First-principles data

Compound, Symmetry, Functional, Remark, Result, measured
tetragonal La2Pd3ZnSb4, P-4m2, SOGGA, -, calculated band gap 0.0 eV, -
orthorhombic Nb3B4, Immm, vdW-DF-cx, -, calculated band gap 0.0 eV, "band gap = 0 eV (metallic, no gap)"
rhombohedral CoCr2TiSe6, R3, HSE06, "doubtful: the run may have ended in a false, metastable or unconverged electronic or spin state", calculated band gap 0.0 eV, -
Y3Ru2Pb, P4/mmm, HSE06, -, formation energy -0.5 eV/atom, -